Task: estimate the DFT-r2SCAN result for nitrogen substituting for oxygen in amorphous indium gallium zinc oxide (In:Ga:Zn = 2:2:1) (site: O, original bonds: O–In 2.05 Å, O–In 2.07 Å, O–In 2.14 Å) (remark: a learned potential made the glass; not checked against measurements, and a related check on crystals missed; one site in one model).
Answer: E(1+/1-) - E_VBM 0.74 eV

Task: estimate the G₀W₀@r²SCAN + r²SCAN relaxation energies result for As substituting for Cd in hawleyite (CdS) (remark: a charge may not be stable; an unsure finite-size correction; not converged with the cell's size; not checked against measurements).
Answer: E(3+/2+) - E_VBM 0.47 eV

Q: What does r²SCAN+rVV10+SOC give for W-substitutional Al in freestanding ML 2H-WS2 (remark: such values missed their lab check)?
A: The E(1+/0) - E_VBM is -0.18 eV, the E_CBM - E(1+/0) is 1.90 eV, the (+1/0) charge transition level relative to the vacuum level is -5.91 eV, the E(0/1-) - E_VBM is 0.86 eV, the E_CBM - E(0/1-) is 0.85 eV and the (0/-1) charge transition level relative to the vacuum level is -4.86 eV.

Q: What does r²SCAN+rVV10 give for an adatom of K on free-standing monolayer 1T-PtSe2 (remark: depends on the cell's size; such values missed their lab check)?
A: The E(1+/0) - E_VBM is 1.20 eV, the E_CBM - E(1+/0) is 0.37 eV, the (+1/0) charge transition level relative to the vacuum level is -4.75 eV, the E(0/1-) - E_VBM is 1.92 eV, the E_CBM - E(0/1-) is -0.35 eV and the (0/-1) charge transition level relative to the vacuum level is -4.03 eV.

Task: estimate the G₀W₀@r²SCAN + r²SCAN relaxation energies result for Cr substituting for Al in ordered Sc0.125Al0.875N in Cm (alloy with ordered site occupancy, 2a crystallographic site with 4 adjacent nitrogen atoms, 1.91 Å away on average) (remark: less sure for a partly filled d or f shell; an unsure finite-size correction; the carriers may be the host's own; a charge may not be stable; the host's gap may be too narrow; not converged with the cell's size; not checked against measurements).
Answer: E(3+/2+) - E_VBM 0.42 eV

Task: estimate the r²SCAN+rVV10 result for S-substitutional Si in freestanding ML 2H-MoS2 (remark: such values missed their lab check).
Answer: E(0/1-) - E_VBM 0.81 eV, E_CBM - E(0/1-) 0.96 eV, (0/-1) charge transition level relative to the vacuum level -5.35 eV, E(1-/2-) - E_VBM 2.41 eV, E_CBM - E(1-/2-) -0.65 eV and (-1/-2) charge transition level relative to the vacuum level -3.75 eV

Q: What does HISS give for a vacant O site in m-ZrO2 (3-fold Zr-coordinated O site, mean distance 2.09 Å, total magnetic moment 0 μB for q = +2 and 1 μB for q = +1) (remark: this method missed its lab check)?
A: The E(2+/1+) - E_VBM is 4.29 eV and the E_CBM - E(2+/1+) is 1.85 eV.

Q: What does r²SCAN with HSE06 band edges give for interstitial Zn in Cu2O in Pn-3m (remark: a lower state may be missing; spin-orbit coupling matters here, and is left out)?
A: The E(1+/0) - E_VBM is 1.04 eV and the E_CBM - E(1+/0) is 1.00 eV.

Q: What does DFT-HSE06 give for interstitial Au in α-Al2O3 in R-3c (spin magnetic moments of 0 and 1 μB in charge states +1 and 0, respectively, metastable in charge state 0) (remark: one charge is never the lowest (negative U); it has rearranged away from the named sites)?
A: The E(1+/0) - E_VBM is 7.23 eV and the E_CBM - E(1+/0) is 0.88 eV.

Task: estimate the DFT-HSE06 result for interstitial Si in GaP (remark: a lower state may be missing; the guest may have taken a host atom's site; this method missed its lab check).
Answer: E(2+/0) - E_VBM 1.21 eV and E_CBM - E(2+/0) 1.05 eV

Task: estimate the r²SCAN+rVV10+SOC result for Mo on Te's site in free-standing monolayer 2H-MoTe2 (remark: such values missed their lab check).
Answer: E(0/1-) - E_VBM 0.74 eV, E_CBM - E(0/1-) 0.30 eV, (0/-1) charge transition level relative to the vacuum level -4.20 eV, E(1-/2-) - E_VBM 1.56 eV, E_CBM - E(1-/2-) -0.52 eV and (-1/-2) charge transition level relative to the vacuum level -3.39 eV

Task: estimate the PBEsol on r²SCAN geometries result for interstitial Ru in amorphous La2Si2O7 (mean of per-cell minimum-energy sites) (remark: not checked against measurements; a learned potential made the glass; this method may prefer other sites).
Answer: E(1+/0) - E_VBM 2.47 eV and E(0/1-) - E_VBM 3.18 eV

Q: What does DFT-r2SCAN give for interstitial Li in amorphous Zr2Al2O7 (mean of per-cell minimum-energy sites) (remark: not checked against measurements; a learned potential made the glass; charge or spin leaves the guest in some cells)?
A: The E(1+/0) - E_VBM is 3.58 eV.

Q: What does DFT-HSE06 give for interstitial Ir in monoclinic HfO2 in P2_1/c (total spin moment of 2 μB in the +5 charge state and 1 μB in the +4 charge state) (remark: an unsure charge correction; the host itself traps this carrier about as well)?
A: The E(5+/4+) - E_VBM is 0.02 eV and the E_CBM - E(5+/4+) is 5.70 eV.

Task: estimate the DFT-HSE06 result for interstitial Al in As2Se3 in C2/m (remark: a lower state may be missing; a charge may not be stable; this method missed its lab check).
Answer: E(3+/1+) - E_VBM 0.22 eV and E_CBM - E(3+/1+) 0.80 eV

Task: estimate the DD-RSH-CAM result for Rh on Ge's site in alpha-GeTe in R3m (remark: spin-orbit coupling matters here, and is left out; less sure for a partly filled d or f shell; a lower state may be missing; a charge may not be stable; this method missed its lab check).
Answer: E(1+/0) - E_VBM 0.05 eV and E_CBM - E(1+/0) 0.50 eV

Task: estimate the HSE06 (relaxed in HSE06) result for nitrogen substituting for oxygen in amorphous indium gallium zinc oxide (In:Ga:Zn = 4:1:1) (O site originally coordinated by four In atoms at 2.12, 2.15, 2.17 and 2.20 Å) (remark: a learned potential made the glass; not checked against measurements, and a related check on crystals missed; one site in one model).
Answer: E(1+/1-) - E_VBM 1.53 eV

Task: estimate the r²SCAN+rVV10+SOC result for Fe on Se's site in free-standing monolayer 2H-WSe2 (remark: such values missed their lab check).
Answer: E(1+/0) - E_VBM 0.30 eV, E_CBM - E(1+/0) 1.11 eV, (+1/0) charge transition level relative to the vacuum level -4.79 eV, E(0/1-) - E_VBM 1.30 eV, E_CBM - E(0/1-) 0.11 eV and (0/-1) charge transition level relative to the vacuum level -3.79 eV

Task: estimate the G₀W₀@r²SCAN + r²SCAN relaxation energies result for Ir substituting for Al in CuAu-ordered Ga0.5Al0.5As in P-4m2 (alloy with ordered site occupancies) (remark: spin-orbit coupling matters here, and is left out; less sure for a partly filled d or f shell; a lower state may be missing; not converged with the cell's size; not checked against measurements).
Answer: E(2+/1+) - E_VBM 0.38 eV

Task: estimate the dielectric-dependent range-separated hybrid r²SCAN result for Cl_Se point defect in 1L Janus MoSSe (2H), free-standing (remark: such values missed their lab check).
Answer: E(1+/0) - E_VBM 1.52 eV, E_CBM - E(1+/0) 1.07 eV, (+1/0) charge transition level relative to the vacuum level -4.81 eV, E(0/1-) - E_VBM 2.37 eV, E_CBM - E(0/1-) 0.22 eV and (0/-1) charge transition level relative to the vacuum level -3.96 eV

Q: What does dielectric-dependent range-separated hybrid r²SCAN give for Cl on an outer site of N in free-standing monolayer MoSi2N4 (remark: such values missed their lab check)?
A: The E(0/1-) - E_VBM is 2.00 eV, the E_CBM - E(0/1-) is 0.85 eV and the (0/-1) charge transition level relative to the vacuum level is -4.03 eV.

Q: What does DFT-HSE06 give for P substituting for Zr in ordered Hf0.5Zr0.5O2 in P2_1 (alloy with ordered site occupancies) (remark: the host's gap may be too narrow; this method missed its lab check)?
A: The E(1+/1-) - E_VBM is 3.33 eV and the E_CBM - E(1+/1-) is 2.42 eV.

Q: What does DFT-HSE06 give for C on Si's site next to interstitial H in β-Si3N4 in P63/m (in its lowest form at each charge) (remark: not checked against measurements)?
A: The E(1-/3-) - E_VBM is 4.56 eV, the ∂(ε(-1/-3) − E_VBM)/∂P is 26 meV/GPa and the ∂(E_CBM − ε(-1/-3))/∂P is -12 meV/GPa.

Task: estimate the DFT-HSE06 result for Au substituting for Ge in ordered Ge0.25Si0.75 in P-4m2 (alloy with ordered site occupancies) (remark: spin-orbit coupling matters here, and is left out; less sure for a partly filled d or f shell; this method missed its lab check).
Answer: E(1+/0) - E_VBM 0.28 eV, E_CBM - E(1+/0) 0.65 eV, E(0/1-) - E_VBM 0.55 eV and E_CBM - E(0/1-) 0.38 eV

Q: What does DD-r²SCAN give for Fe substituting for In in bixbyite In2O3 in Ia-3 (6-fold O-coordinated In site, mean distance 2.19 Å, total magnetic moment 4 μB for q = +1 and 5 μB for q = 0)?
A: The E(1+/0) - E_VBM is 0.95 eV and the E_CBM - E(1+/0) is 2.57 eV.

Task: estimate the HSE06 + a hydrogenic model with r²SCAN's band mass result for interstitial B in 1T-HfS2 in P-3m1 (remark: a lower state may be missing; the guest may have taken a host atom's site; not converged with the cell's size; this method missed its lab check).
Answer: E(3+/2+) - E_VBM 1.62 eV and E_CBM - E(3+/2+) 0.21 eV

Q: What does HISS give for As substituting for O in monoclinic Ga2O3 (O sublattice position coordinated by 3 Ga atoms, mean separation 1.87 Å, total spin magnetization 1 μB (charge state +2), 0 μB (charge state +1), metastable state of the +2 defect) (remark: one charge is never the lowest (negative U); this method missed its lab check)?
A: The E(2+/1+) - E_VBM is 1.73 eV and the E_CBM - E(2+/1+) is 3.67 eV.

Q: What does DD-RSH-CAM give for Ba substituting for Ti in rutile TiO2?
A: The E(0/2-) - E_VBM is 1.69 eV and the E_CBM - E(0/2-) is 2.38 eV.

Task: estimate the r²SCAN with HSE06 band edges result for interstitial Mg in CaF2 in Fm-3m (remark: a lower state may be missing; the guest may have taken a host atom's site; the carriers may be the host's own; the host's gap may be too narrow).
Answer: E(2+/0) - E_VBM 8.07 eV and E_CBM - E(2+/0) 1.37 eV

Q: What does DFT-HSE06 give for Cl-for-Bi substitution in a freestanding monolayer of BiOCl (remark: such values missed their lab check)?
A: The E(2+/0) - E_VBM is 0.75 eV, the E_CBM - E(2+/0) is 3.02 eV and the (+2/0) charge transition level relative to the vacuum level is -7.43 eV.

Task: estimate the G₀W₀@r²SCAN + r²SCAN relaxation energies result for a substitutional Pd dopant in Ge (remark: an unsure finite-size correction; spin-orbit coupling matters here, and is left out; less sure for a partly filled d or f shell; not converged with the cell's size; not checked against measurements).
Answer: E(0/1-) - E_VBM 0.50 eV

Q: What does DFT-HSE06 give for Ru substituting for Y in trigonal YOF (remark: less sure for a partly filled d or f shell; the host's gap may be too narrow)?
A: The E(3+/2+) - E_VBM is 0.99 eV, the E_CBM - E(3+/2+) is 5.64 eV, the E(2+/1+) - E_VBM is 1.94 eV, the E_CBM - E(2+/1+) is 4.68 eV, the E(1+/0) - E_VBM is 2.92 eV and the E_CBM - E(1+/0) is 3.71 eV.